Simulation summary

compound  space group  system  method  remark  result
W2Mo2S7Te  P3m1  +2.25% biaxial strain in the (0001) plane, other dimensions held  PBE+D3(BJ)  -  nearest-neighbor distance averaged over all atoms 2.449 Å; shortest W nearest-neighbour distance 2.431 Å; longest center-to-vertex distance in the W coordination polyhedron 2.433 Å
cubic PbLiH3  Pm-3m  on the lattice of LiBaH3  GGA-PBEsol  -  nearest-neighbor distance averaged over all atoms 2.143 Å; ⟨d⟩ from the Pb site to its 12 NNs 2.799 Å
CsW2O6  Fd-3m  -4.5% biaxial strain in the (001) plane, other dimensions held  GGA-PBEsol  -  nearest-neighbor distance averaged over all atoms 2.027 Å; shortest O nearest-neighbour distance 1.895 Å; longest center-to-vertex distance in the O coordination polyhedron 1.901 Å
MnBi2S4  -  sheet, -1% biaxial strain in its plane  GGA-PBEsol  -  nearest-neighbor distance averaged over all atoms 2.641 Å; separation of the outermost nuclei along the surface normal 9.623 Å; shortest S nearest-neighbour distance 2.582 Å; longest center-to-vertex distance in the S coordination polyhedron 2.684 Å
trigonal ordered Cd0.5Hg0.5S  P3m1  -3.6% biaxial strain in the (10-10) plane, other dimensions held  GGA-PBEsol  -  nearest-neighbor distance averaged over all atoms 2.473 Å; shortest S nearest-neighbour distance 2.467 Å; longest center-to-vertex distance in the S coordination polyhedron 2.496 Å
β-gallium selenide  P63/mmc  +2% biaxial strain in the (0001) plane, other dimensions held  PBE+D3(BJ)  -  nearest-neighbor distance averaged over all atoms 2.476 Å; shortest Ga nearest-neighbour distance 2.451 Å; longest center-to-vertex distance in the Ga coordination polyhedron 2.500 Å
Sn3SiS8  P-3m1  on the lattice of Sn3SiSe8  PBE+D3(BJ)  -  nearest-neighbor distance averaged over all atoms 2.574 Å; ⟨d⟩ from the S site to its 3 NNs 2.574 Å
tetragonal SnCdO2  I4mm  on the lattice of CuSnO2  GGA-PBEsol  -  nearest-neighbor distance averaged over all atoms 2.084 Å; ⟨d⟩ from the Cd site to its 4 NNs 2.165 Å
orthorhombic GaB7N4As4  Pmm2  on the lattice of GaB7N4P4  rev-vdW-DF2  -  nearest-neighbor distance averaged over all atoms 1.590 Å; ⟨d⟩ from the As site to its 3 NNs 1.866 Å
monoclinic ScB3N4  C2/m  on the lattice of GaB3N4  r2SCAN+D3(BJ)  -  nearest-neighbor distance averaged over all atoms 1.556 Å; ⟨d⟩ from the Sc site to its 3 NNs 2.069 Å
trigonal GaB2N2P  P3m1  on the lattice of AlB2N2P  r²SCAN  -  nearest-neighbor distance averaged over all atoms 1.646 Å; ⟨d⟩ from the Ga site to its 3 NNs 1.892 Å
orthorhombic CoAgFe2  Cmmm  on the lattice of Fe2RhCo  GGA-PBEsol  -  nearest-neighbor distance averaged over all atoms 2.410 Å; ⟨d⟩ from the Ag site to its 14 NNs 2.712 Å
monoclinic CuCd2GeO4  Cm  on the lattice of Mg2CuGeO4  GGA-PBE  doubtful: a control may not isolate what it is meant to, or may not be quite as described  nearest-neighbor distance averaged over all atoms 1.971 Å; first-shell ⟨d⟩ at the Cd site 2.379 Å
Ga2STe2  -  2D sheet  GGA-PBEsol  -  nearest-neighbor distance averaged over all atoms 2.613 Å; separation of the outermost nuclei along the surface normal 6.514 Å; a 3.772 Å; first-shell ⟨d⟩ at the Ga site 2.653 Å
trigonal ordered SnSe1.5Te0.5  P-3m1  on the lattice of Pt2Se3Te  r2SCAN+D3(BJ)  -  nearest-neighbor distance averaged over all atoms 2.698 Å; ⟨d⟩ from the Sn site to its 6 NNs 2.700 Å
rhombohedral AlGa2InO6  R3  -4.5% uniaxial strain along [1-100], other dimensions held  GGA-PBE  -  nearest-neighbor distance averaged over all atoms 1.918 Å; shortest Al nearest-neighbour distance 1.876 Å; longest center-to-vertex distance in the Al coordination polyhedron 1.948 Å
hexagonal GaGe  P63mc  on the lattice of SnGe  GGA-PBEsol  -  nearest-neighbor distance averaged over all atoms 2.606 Å; ⟨d⟩ from the Ga site to its 4 NNs 2.644 Å
orthorhombic WNbSi4  Amm2  +2.4% biaxial strain in the (010) plane, other dimensions held  r²SCAN  -  nearest-neighbor distance averaged over all atoms 2.627 Å; shortest Si nearest-neighbour distance 2.590 Å; longest center-to-vertex distance in the Si coordination polyhedron 3.306 Å
monoclinic VNbTaN3  Pm  +2.4% biaxial strain in the (100) plane, other dimensions held  r²SCAN  -  nearest-neighbor distance averaged over all atoms 2.187 Å; shortest Nb nearest-neighbour distance 2.176 Å; longest center-to-vertex distance in the Nb coordination polyhedron 2.260 Å
VTeSe  P3m1  on the lattice of NiTeSe  PBE+D3(BJ)  -  nearest-neighbor distance averaged over all atoms 2.509 Å; ⟨d⟩ from the V site to its 6 NNs 2.540 Å
monoclinic ordered Mg0.25Zn0.75O  Cm  +2.4% biaxial strain in the (100) plane, other dimensions held  GGA-PBEsol  -  nearest-neighbor distance averaged over all atoms 1.998 Å; shortest Zn nearest-neighbour distance 1.991 Å; longest center-to-vertex distance in the Zn coordination polyhedron 2.020 Å
orthorhombic WTiO5  Pmn21  +2.4% shear strain between [100] and [001]  GGA-PBEsol  -  nearest-neighbor distance averaged over all atoms 1.807 Å; shortest Ti nearest-neighbour distance 1.698 Å; longest center-to-vertex distance in the Ti coordination polyhedron 1.698 Å
ZnMgPI  -  2D sheet, +3% uniaxial strain in its plane, at right angles to a shortest lattice vector  DFT-LDA  -  nearest-neighbor distance averaged over all atoms 2.475 Å; separation of the outermost nuclei along the surface normal 4.028 Å; shortest I nearest-neighbour distance 2.849 Å; longest center-to-vertex distance in the I coordination polyhedron 2.863 Å; in-plane strain perpendicular to the loading direction -1.058 %
hexagonal HfMnSi  P63/mmc  on the lattice of BeHfSi  GGA-PBEsol  -  nearest-neighbor distance averaged over all atoms 2.339 Å; ⟨d⟩ from the Mn site to its 3 NNs 2.127 Å